Simulation summary

At the B3LYP-D4/C-PCM level, HF attack on a WO₂(OH)-OWO₂OH cluster representing WO₃ with W–O bond rupture in aqueous medium (1 further explicit water, etchant at 1 mol/L, a path on which the metal first binds the new group) (remark: this method missed its lab check; the vibrations don't confirm a saddle; the metal has fewer neighbors than in many solids, so may react far more easily than its film; the metal may hold too few waters; ωB97M-V's barriers on metals are below measured ones; forms with a further bridge, which can be much lower, were left out) shows a free energy rise between the two structures that determine the ωB97M-V barrier (25 °C) of 50.0 kJ mol⁻¹.
At the B3LYP-D4/C-PCM level, wet etching of the B-O bond of [B(OH)₃-OSiH₃]⁻ by HF (cluster model of borosilicate glass) (3 further explicit waters, etchant at 1 mol/L, dissociative path) (remark: this method missed its lab check) shows a free energy rise between the two structures that determine the ωB97M-V barrier (25 °C) of 38.8 kJ mol⁻¹.
According to B3LYP-D4/C-PCM, Si-N scission by HF with H₃PO₄ (aqueous, SiCN modeled as the cluster Si(CH₃)₂(NH₂)-NHSiH₃) (3 further explicit waters, etchant at 1 mol/L, its parts already together, associative path) (remark: this method missed its lab check; ωB97M-V's Si-N barriers are far below those from measured etch rates) has a free energy rise between the two structures that determine the ωB97M-V barrier (25 °C) of 40.5 kJ mol⁻¹.
According to B3LYP-D4/C-PCM, the aqueous cleavage of the Ge-Ge bond of Ge(GeH3)3-GeH3 (a cluster model of germanium) by HF2⁻ with NH4⁺ (3 further explicit waters, etchant at 1 mol/L, its parts already together, direct path with no adduct) (remark: this method missed its lab check; ωB97M-V's barriers for Ge and SiGe are far above those from measured etch rates) has a free energy rise between the two structures that determine the ωB97M-V barrier (25 °C) of 181.5 kJ mol⁻¹.
According to B3LYP-D4/C-PCM, borosilicate glass B-O scission by HF₂⁻ (aqueous, cluster model B(OH)₂-OSi(OH)₃) (6 further explicit waters, etchant at 1 mol/L, associative path) (remark: this method missed its lab check) has a free energy rise between the two structures that determine the ωB97M-V barrier (25 °C) of 17.3 kJ mol⁻¹.
At the B3LYP-D4/C-PCM level, the cleavage of the Ge–Ge bond in Ge(GeH₃)(OH)₂-GeH₃ (Ge cluster model) by F⁻ in aqueous solution (no further explicit waters, etchant at 1 mol/L, associative path) (remark: this method missed its lab check; with so few waters the barrier may be far off; ωB97M-V's barriers for Ge and SiGe are far above those from measured etch rates) shows a free energy rise between the two structures that determine the ωB97M-V barrier (25 °C) of 72.3 kJ mol⁻¹.
At the B3LYP-D4/C-PCM level, the attack of H₂O₂ on the Si-N bond of the silicon nitride model cluster Si(OH)₃-N(SiH₃)₂ in aqueous solution, cleaving it with the O-O bond of H₂O₂ preserved (3 further explicit waters, etchant at 1 mol/L, associative path) (remark: this method missed its lab check; ωB97M-V's Si-N barriers are far below those from measured etch rates) shows a free energy rise between the two structures that determine the ωB97M-V barrier (25 °C) of 107.3 kJ mol⁻¹.
According to B3LYP-D4/C-PCM, the tin-oxo resist model compound Sn(CH₃)(OH)₂-OSn(OH)₂CH₃ undergoing Sn–O cleavage by HBr in aqueous medium (3 further explicit waters, etchant at 1 mol/L, its parts already together, a path on which the metal first binds the new group) (remark: this method missed its lab check; the metal has fewer neighbors than in many solids, so may react far more easily than its film; the metal may hold too few waters; ωB97M-V's barriers on metals are below measured ones; forms with a further bridge, which can be much lower, were left out) has a free energy rise between the two structures that determine the ωB97M-V barrier (25 °C) of 28.2 kJ mol⁻¹.
At the B3LYP-D4/C-PCM level, the aqueous cleavage of the Si-O bond of Si(CH3)2(OH)-OH (a cluster model of a low-k organosilicate) by OH⁻ (3 further explicit waters, etchant at 1 mol/L, associative path) (remark: this method missed its lab check) shows a free energy rise between the two structures that determine the ωB97M-V barrier (25 °C) of 74.1 kJ mol⁻¹.
According to B3LYP-D4/C-PCM, wet-chemical oxidation of the Ge-Ge bond in the germanium model cluster GeH(GeH₃)₂-GeH₃ by aqueous H₂O₂ containing HCl (3 further explicit waters, etchant at 1 mol/L, its parts already together, one-step oxidation) (remark: this method missed its lab check; ωB97M-V's barriers for Ge and SiGe are far above those from measured etch rates) has a free energy rise between the two structures that determine the ωB97M-V barrier (25 °C) of 122.8 kJ mol⁻¹.
According to B3LYP-D4/C-PCM, wet-etch acid hydrolysis of the Si-O bond of Si(CH₂CH₂CF₃)(OH)₂-OSiH₃ by H₃O⁺ in water (cluster model of a low-κ film or silane monolayer) (3 further explicit waters, etchant at 1 mol/L, associative path) (remark: this method missed its lab check; probably too high, as the hydronium must stay beside the bond) has a free energy rise between the two structures that determine the ωB97M-V barrier (25 °C) of 107.4 kJ mol⁻¹.
At the B3LYP-D4/C-PCM level, the aqueous cleavage of the Si-P bond of SiH2(OH)-PH2 (a cluster model of phosphorus-doped silicon) by F⁻ with NH4⁺ (3 further explicit waters, etchant at 1 mol/L, its parts already together, associative path) (remark: this method missed its lab check) shows a free energy rise between the two structures that determine the ωB97M-V barrier (25 °C) of 58.1 kJ mol⁻¹.
At the B3LYP-D4/C-PCM level, the aqueous cleavage of the Si-Ge bond of Si(OH)-Ge at a corner of a ten-atom cage cut from silicon and capped with H, as on a (111) face, with Si elsewhere (a cluster model of SiGe) by F⁻ (3 further explicit waters, etchant at 1 mol/L, associative path) (remark: this method missed its lab check; ωB97M-V's barriers for Ge and SiGe are far above those from measured etch rates) shows a free energy rise between the two structures that determine the ωB97M-V barrier (25 °C) of 64.1 kJ mol⁻¹.
At the B3LYP-D4/C-PCM level, the acid hydrolysis reaction of SiF₃-OHf(OH)₃ with H₃O⁺ (aqueous Si–O cleavage, Hf silicate cluster model) (3 further explicit waters, etchant at 1 mol/L, associative path) (remark: this method missed its lab check; the metal has fewer neighbors than in many solids, so may react far more easily than its film; the metal may hold too few waters; forms with a further bridge, which can be much lower, were left out) shows a free energy rise between the two structures that determine the ωB97M-V barrier (25 °C) of 50.9 kJ mol⁻¹.
At the B3LYP-D4/C-PCM level, the aqueous cleavage of the Si-O bond of SiF2-O in the ring SiF2O(SiH2O) (a cluster model of strained SiO2) by H3PO4 (3 further explicit waters, etchant at 1 mol/L, associative path) (remark: this method missed its lab check) shows a free energy rise between the two structures that determine the ωB97M-V barrier (25 °C) of 51.1 kJ mol⁻¹.
According to B3LYP-D4/C-PCM, acid hydrolysis of the Si–H bond in SiF₃-H by aqueous H₃O⁺ (3 further explicit waters, etchant at 1 mol/L, associative path) (remark: this method missed its lab check; probably too high, as the hydronium must stay beside the bond) has a free energy rise between the two structures that determine the ωB97M-V barrier (25 °C) of 121.7 kJ mol⁻¹.